Simulation summary

Q: What does DFT (PBEsol) give for one W adatom on strained Pt(111) (ε_xx = ε_yy = +1.5%) (remark: the same calculation in r2SCAN+rVV10 missed its lab check on metal adatoms)?
A: The ΔE_ads from the free atom (negative = exothermic) is -7.446 eV.

Q: What does HSE06 ΔSCF on r2SCAN geometries give for a lutetium dopant on a hafnium site next to a tungsten dopant on a hafnium site in monoclinic HfO2 (charge +1, atom: O with 1 W at 1.86 Å, 1 Hf at 2.19 Å and 1 Lu at 2.35 Å, 1.9 Å from the defect) (remark: such values missed their lab check)?
A: The ΔE_B(O 1s) relative to the same site in the perfect lattice is 0.89 eV and the O 1s binding energy minus its site-averaged value in the defect-free lattice is 0.63 eV.

Task: estimate the r2SCAN+rVV10 result for the reaction Zn-O + HBr → Zn-Br + H-O of one molecule with one Zn-O bond in amorphous-phase InGaZnO4 (at one 1.98 Å bond picked as typical, with the attacked Zn bonded to 4 O, and the leaving O to 3 Zn and 1 In at angles of 86°, 109° and 114° to the bond, in the product) (remark: a learned potential made the glass; other bonds change too; the molecule falls apart with no barrier; the attacked bond doesn't fully break).
Answer: atoms-in-molecules (AIM) charge on the Zn undergoing attack 1.27 e, q_Bader(leaving O) -1.30 e, Bader charge on the Br atom of the molecule -0.58 e and QTAIM charge of the transferred H atom 0.64 e

Task: estimate the DFT (PBEsol) result for the band of the O-H stretch of weakly hydrogen-bonded OH bonded to Si (the higher in wavenumber of 2 such; one mode per cell) at the reacting site after the step O-H* + RuCpEt(CO)2 → O-Ru(C5H5)(CO)2* + C2H6 on α-cristobalite SiO2(101) with 4.9 single silanols per nm² (1.6 nm² cell) (remark: the product may have lower forms).
Answer: mean bond distance of the stretching bonds 0.973 Å